Simulation summary

Calculations on Al3Ti2Hf2 [#191] with r²SCAN+rVV10 yield a volume of 17 Å³ per atom.